DFT results

compound, case, method, remark, ground-state q_Bader(Ge) [e], "final-state Bader charge of Ge, including the core-hole charge [e]"
unpassivated germanium (100) in the p(2×2) tilted-dimer structure, "surface Ge atom (bonded to 3 Ge, and to Si of the adsorbate; 0.4 Å below the adsorbate-free surface's top heavy atom) beside the adsorbed product of the step SiH2(NEt2)2 → SiH2(NEt2)* + NEt2*, adsorbed at an areal density of 0.78/nm²", r²SCAN on r²SCAN+rVV10 geometries, the product may have lower forms, -0.19, -0.63